DFT results

A surface Si atom (bonded to 3 Si, and to Sb of the adsorbate; level with the adsorbate-free surface's top heavy atom) beside the adsorbed product of the step Si-H* + Sb(NMe2)3 → Si-Sb(NMe2)2* + HNMe2 on H-covered Si(100)-p(2×1) with all dimers doubly occupied (one H per dimer Si) (coverage 0.85 per nm²) was studied in r²SCAN+rVV10 (remark: the product may have lower forms), where its lower end of the Si–Si bond-length range equals 2.36 angstrom, its largest bonded Si–Si distance equals 2.42 angstrom and its d(Si–Sb_ads) equals 2.61 angstrom.